Q: What does optB88-vdW give for the niobium boride Nb<sub>3</sub>B<sub>4</sub> (Immm)?
A: The DOS within ~0.2 eV of E<sub>F</sub> is 0.299 states/eV per atom.